{"compound": "Sb3Al2P3As2", "space_group": "R3m", "method": "PET-OMAD-S (machine-learned potential)", "remark": "without LO-TO splitting", "highest zone-center phonon frequency [cm⁻¹]": 451}
{"compound": "SrMnSeO6", "space_group": "P312", "method": "r2SCAN", "remark": "without LO-TO splitting", "highest zone-center phonon frequency [cm⁻¹]": 718}